Simulation summary

transition state of the gas-phase ligand exchange Ir(hfac)(CO)2 + AlCl3 → IrCl(CO)2 + Al(hfac)Cl2, singlet path, step 1 of 2; hfac: hexafluoroacetylacetonate
functional: ωB97X-D3(BJ)
Ir-O distance (bond that the reaction breaks): 2.10 Å
Ir-O Mayer bond order (bond that the reaction breaks): 0.46
Al-Cl distance (bond that the reaction breaks): 2.16 Å
Al-Cl Mayer bond order (bond that the reaction breaks): 0.94
Ir-Cl distance (bond that the reaction forms): 2.69 Å
Ir-Cl Mayer bond order (bond that the reaction forms): 0.26

transition state of the gas-phase silylation Ir(acac)(CO)2 + Si2Cl6 → Ir(SiCl3)(CO)2 + SiCl3OC(CH3)(CHC(CH3)(O)), singlet path; acac: acetylacetonate
functional: ωB97X-D3(BJ)
Ir-O distance (breaking bond): 2.11 Å
Ir-O Mayer bond order (breaking bond): 0.30
Si-Si distance (breaking bond): 3.25 Å
Si-Si Mayer bond order (breaking bond): 0.21
Ir-Si distance (forming bond): 3.58 Å
Ir-Si Mayer bond order (forming bond): 0.00